DFT results

compound & space group & case & theory & remark & result \\
\hline
Zr-doped cubic SrTiO3 (Pm-3m) with 12.5% of the Ti sites substituted (2.1×10²¹ cm⁻³) & - & periodic dopants in charge state q = 0, undoped lattice parameters from r2SCAN, w/o SOC & HSE06 on r²SCAN geometries & not checked against measurements & computed energy gap of the pure host crystal 3.307 eV \\
the reaction CHCN* → CHC* + N* on Al/Cu-terminated θ-CuAl2(101) & - & - & optB88-vdW//rev-vdW-DF2 & not checked against measurements; the surface itself rearranges & reaction energy E_rxn, non-interacting separate adsorbates -0.16 eV \\
(101) surface of α-cristobalite SiO2 with a single-silanol density of 4.9 nm⁻² & - & etch step (*O)3SiF + H2O(g) → (*O)2SiF(OH) + *OH (H2O breaking the Si-O back bond; biaxially strained by +4%), 1.76 nm² surface cell & RPBE//r²SCAN+rVV10 & not checked against measurements; the reference surface relaxed to a lower form & binding energy of the reactant to the surface (negative if bound) -0.40 eV; product energy minus the sum of the isolated reactant energies 0.70 eV; ΔEr for the best of the sites examined (separated reactants to product) 0.28 eV \\
fluorinated rutile TiO2(110), with 5.2 terminal F and 5.2 bridging F per nm² & - & band of the Ti-F stretch of F bonded to Ti (one mode per cell), cell area 1.1 nm² & DFT-PBEsol & such values missed their lab check in r2SCAN+rVV10; one of several forms of this termination & wave number (harmonic) 757 1/cm \\
protolytic elimination of HI from Hf(OH)I3 + H2O to form Hf(OH)2I2 in the gas phase & - & - & transition-state theory with Eckart tunneling on r²SCAN-D4//ωB97X-D3(BJ) & the same calculation in ωB97M-V missed its lab check on rates & log10 k at 100 °C (high-pressure limit, k in cm³ molecule⁻¹ s⁻¹) -15.1; log10 k at 200 °C (high-pressure limit, k in cm³ molecule⁻¹ s⁻¹) -14.6; log10 k at 300 °C (high-pressure limit, k in cm³ molecule⁻¹ s⁻¹) -14.3; log10 k at 400 °C (high-pressure limit, k in cm³ molecule⁻¹ s⁻¹) -14.0 \\
a bilayer of PtSSe (Se-Pt-S from the bottom) on PtSSe (S-Pt-Se from the bottom) in AbC CaB stacking & - & sites lettered from the bottom, anions in capitals & HSE06-D3(BJ) on r²SCAN+rVV10 geometries & not checked against measurements; sensitive to the layer spacing, which this method didn't relax & total energy referenced to the AbC AbC stacking order 165.58 meV per unit cell \\
oxidative addition reaction RuCl4 + H2O → RuH(OH)Cl4 in the gas phase & - & - & transition-state theory with Eckart tunneling on r²SCAN-D4//ωB97X-D3(BJ) & the same calculation in ωB97M-V missed its lab check on rates; a ground state's spin is unsure; spin-contaminated; needs a change of spin, so may be far slower; may be far slower at low pressure; a path in another spin may be far faster & decadic logarithm of the infinite-pressure rate coefficient in cm³ s⁻¹ molecule⁻¹ for the triplet route at 100 °C -39.9; decadic logarithm of the infinite-pressure rate coefficient in cm³ s⁻¹ molecule⁻¹ for the triplet route at 200 °C -33.8; decadic logarithm of the infinite-pressure rate coefficient in cm³ s⁻¹ molecule⁻¹ for the triplet route at 300 °C -29.7; decadic logarithm of the infinite-pressure rate coefficient in cm³ s⁻¹ molecule⁻¹ for the triplet route at 400 °C -26.9 \\
beta-Si3N4 & P6_3/m, #176 & nearest-neighbor C_Si–C_Si pair, spin state with total moment 0 μB for defect charge 0 and 1 μB for defect charge -1, metastable form of the defect at charge -1 & DFT-HSE06 & one charge is never the lowest (negative U); the pair isn't bound at some charges; such energies were too low in their lab check & Eem for electron capture at q = 0 (vertical, if radiative) 1.20 eV; vertical photoionization energy for electron emission from charge state -1 3.06 eV; vertical emission energy for radiative capture of a hole by the defect in charge state -1 2.71 eV; vertical excitation energy from the VBM to the defect level, initial charge state 0 4.57 eV \\
glassy In2O3 & - & In atom (bonded to 6 O; 2.92 Å from the defect) at interstitial H (charge -1; as a hydroxyl; nearest metals In at 2.5 Å, In at 2.6 Å, In at 2.7 Å, In at 2.8 Å and In at 2.9 Å) & HSE06 on r²SCAN geometries & such values missed their lab check, which had only other elements; a learned potential made the glass; it may ionize in a larger cell; metals trap two of the electrons, and in HSE06 such forms are almost never as stable as charge +1; includes a lasting rearrangement of the glass & indium-115 quadrupolar coupling C_Q -271 MHz \\
the reaction SiH3Cl* → SiH2Cl* + H* on Si/Ti-terminated Ti5Si3(0001) & - & - & rev-vdW-DF2 & the saddle has no imaginary mode on a rigid slab; the program warned about an electronic state; the barrier may be too low, as DFT didn't follow the whole path; it probably has a faster way to split & Si-H separation at the saddle point for the dissociating bond 2.16 Å; Bader charge on the adsorbate in the transition state (net) -1.24 e; E_ZPE(TS) − E_ZPE(IS) -0.07 eV \\
a-InGaZnO4 (6.9 OH/nm²) & - & band of the symmetric C-H stretch of CH2 bonded to C and N (2 modes per cell) at the reacting site before the step O-SiH2(NEt2)* + H2O → O-SiH2(OH)* + HNEt2 (earlier: SiH2(NEt2)2 binds at O-H and loses NEt2 as HNEt2), cell area 1.2 nm² & r²SCAN+rVV10 & not checked against measurements; one small patch, and a learned potential made the glass & IR intensity per cell with the field normal to the surface 28 km/mol \\
amorphous InZnO_x (In/Zn = 2/1) & - & O atom (bonded to 2 In and 2 Zn; 3.12 Å from the defect) at interstitial H (charge -1; as H on metal; nearest metals Zn at 1.7 Å, In at 2.1 Å, In at 2.2 Å, In at 3.0 Å and In at 3.0 Å) & LAK on r²SCAN geometries & such values missed their lab check; a learned potential made the glass; usually not the lowest form at this charge & ¹⁷O QCC (C_Q) -3.09 MHz \\
(0001) surface of ruthenium with every fcc hollow occupied by one hydrogen atom & - & O atom (in a molecule with no bond to the surface; bonded to C and Hf; O-C 1.39 Å, O-Hf 1.93 Å; one of 3 alike) of intact adsorbed Hf(OMe)4, θ = 0.99 nm⁻² & RPBE ΔSCF on r²SCAN+rVV10 geometries & not checked against measurements; the hole is probably overscreened in this small cell & core-level O 1s binding-energy shift (relative to O bonded to C and Hf in gaseous Hf(OMe)4, after adding the adsorbate-free surface's work function) -0.91 eV \\
the reaction Rh(CH2CHCH2)3* → Rh(CH2CHCH2)2(CH2CHCH)* + H* on Rh(100) & - & - & optB88-vdW//rev-vdW-DF2 & this method puts whole depositions too far uphill; a bond is so stretched that an adsorbate may be little more than its pieces & reaction energy E_rxn, non-interacting separate adsorbates -0.44 eV \\
cristobalite-like GeSe2 & I-42d & Mn on Ge's site & r²SCAN+rVV10 with HSE06 band edges & a further charge may be stable; this method missed its lab check & highest stable defect charge state 1 e; lowest charge state that is stable -2 e \\
cyclo[CCCHCHCHCH]* to CCHCHCHCHC* over Si-terminated Mo5Si3(110) & - & - & RPBE//rev-vdW-DF2 & not checked against measurements & reaction energy E_rxn, non-interacting separate adsorbates 0.95 eV \\